When CrPoO2 (space group R-3m) is calculated with r²SCAN+U, the Cr–O nearest-neighbor distance is 2.06 Å and the Po–O nearest-neighbor distance is 2.40 Å.
We ran DFT-r2SCAN on tetragonal SrCa2Y (space group P4/mmm) and found that its formation energy from the elements is 0.10 eV atom⁻¹.
We ran DFT-r2SCAN on tetragonal Na2PdIn8 (space group P4/mmm) and found that its average Na Bader charge is 0.80 e, its average Pd Bader charge is -0.89 e and its average In Bader charge is -0.09 e.
We ran r²SCAN+rVV10 on 1T-palladium diselenide (space group P-3m1) and found that its mean Pd Bader volume is 15.8 Å³ and its mean Se Bader volume is 21.9 Å³.
When orthorhombic CsMgTiF6 (space group Imma) is calculated with r²SCAN+U, the mean Cs Bader volume is 37.9 Å³, the mean Mg Bader volume is 4.4 Å³, the mean Ti Bader volume is 8.0 Å³ and the mean F Bader volume is 15.2 Å³.
We ran DFT-r2SCAN on rhombohedral CrCo2Ni (space group R-3m) and found that its magnetic moment on the cobalt atom is 1.55 μB and its magnetic moment on the nickel atom is 0.08 μB.
We ran r²SCAN+rVV10 on triclinic iodine trichloride (space group P-1) and found that its C24 is 0.0 GPa, its C25 is -2.1 GPa, its C26 is 1.9 GPa, its C34 is -1.4 GPa, its C35 is 5.9 GPa and its C36 is 1.5 GPa.
We ran DFT-r2SCAN on orthorhombic ErCuS2 (space group Pnma) and found that its formation energy from the elements is -1.61 eV atom⁻¹.
We ran r²SCAN+rVV10 on trigonal TlBiHgCl6 (space group P-31c) and found that its V/N is 31.3 A^3/atom.
We ran DFT-r2SCAN on La2Mg3Cu2 (space group C2/m) and found that its CIELAB lightness L* is 84, its CIE 1976 a* coordinate is -3, its b* value is 4 and its metric chroma C*ab is 5.
We ran r²SCAN+rVV10 on monoclinic C7H14CuN4S2 (space group P2_1) and found that its valence band edge splitting ΔEv between spin channels is 0.15 eV and its opposite-spin CBM relative to the overall CBM is 2.97 eV.
We ran DFT-r2SCAN on rhombohedral MgMn4S8 (space group R-3m) and found that its free-carrier plasma frequency is 1.59 eV, its r.m.s. Fermi speed is 2.84 ×10⁵ m/s, its ρλ is 56.6 ×10⁻¹⁶ Ω m², its minimum plasma frequency is 1.05 eV, its largest intraband plasma frequency is 1.80 eV and its resistivity × MFP along the best axis is 45.0 ×10⁻¹⁶ Ω m².
We ran DFT-r2SCAN on HfZrSi2 (space group Amm2) and found that its bulk modulus K is 155 GPa.
We ran DFT-r2SCAN on InGa2Al2 (space group P4/mbm) and found that its reflectance (λ = 450 nm) is 92 %, its reflectance (λ = 550 nm) is 92 %, its reflectance (λ = 633 nm) is 92 % and its reflectance (λ = 650 nm) is 92 %.
We ran DFT-r2SCAN on trigonal ZrTi3C2Sb2 (space group P3m1) and found that its CIELAB lightness L* is 77, its CIE 1976 a* coordinate is 4, its b* value is 11 and its metric chroma C*ab is 11.
We ran r²SCAN+U on RbAgPuCl6 (space group P-31c) and found that its Pu–Cl nearest-neighbor distance is 2.62 Å, its Ag–Cl nearest-neighbor distance is 2.75 Å and its Rb–Cl nearest-neighbor distance is 3.30 Å.
When α-osmium tetraphosphide (space group P2_1/c) is calculated with r²SCAN shifted to the HSE06 gap, the RI at 589 nm (23° from the c axis) is 4.06, the index of refraction at 589 nm along a principal axis tilted 32° from a is 4.25 and the refractive index along the b axis at 589 nm is 4.36.
When FeCoNi2 (space group Cmmm) is calculated with DFT-r2SCAN, the total magnetic moment per atom is 1.56 Bohr magnetons per atom.
When tetragonal MgTa2Rh3 (space group P4/mmm) is calculated with DFT-r2SCAN, the D(EF) with spin-orbit interaction is 0.69 per eV per atom and the binding energy per atom relative to free atoms (SOC included) is 5.96 eV atom⁻¹.
We ran DFT-r2SCAN on hexagonal Y3Mg3IrPdCu (space group P-6) and found that its yttrium 4d density of states at the Fermi energy per eV per yttrium atom is 1.25, its iridium 5d density of states at the Fermi energy per eV per iridium atom is 0.31, its palladium 4d density of states at the Fermi energy per eV per palladium atom is 0.14 and its copper 3d density of states at the Fermi energy per eV per copper atom is 0.094.
We ran r²SCAN+rVV10 on monoclinic Ge2SiF8 (space group C2/m) and found that its electron effective mass me* at 8° from c is 0.64 m_e, its electron mass in a direction 8° away from the perpendicular to the b–c plane is 3.3 m_e and its electron effective mass along b is 23 m_e.
We ran DFT-r2SCAN on cubic CuNi5Se8 (space group F-43m) and found that its saturation magnetization is 0.071 T and its Fermi-level spin polarization is 67 %.
We ran DFT-r2SCAN on orthorhombic Ru3Ga2Al (space group Cmmm) and found that its 3p orbital population per Al atom (occupied states) is 1.9 and its centre of gravity of the occupied Al 3p states with respect to the Fermi energy is -3.89 eV.
When tetragonal Ta4Rh5Sb5 (space group I-4) is calculated with DFT-r2SCAN, the electron density-of-states effective mass is 1.3 m_e, the effective density of states in the conduction band at 300 K is 3.9e+19 cm^-3, the energy difference between the first and second conduction bands is 0.23 eV, the hole eff. mass is 1.4 m_e, the DOS effective mass m*_DOS (holes) is 3.8 m_e and the 300 K effective density of valence-band states NV is 1.8e+20 cm^-3.